We ran DD-r2SCAN on B on Si's site next to Mg on Si's site in α-quartz SiO2 (P3221) (in its lowest form at each charge) (remark: not checked against measurements) and found that its defect relaxation volume for q = 0 is -0.8 Å3.

When the reaction MoBr3* → MoBr2* + Br* on Si-terminated hexagonal MoSi2(10-11) is calculated with RPBE//rev-vdW-DF2 (remark: this method puts whole depositions too far uphill; the surface itself rearranges), the reaction energy relative to isolated adsorbed species, without coadsorbate interactions is -0.57 eV.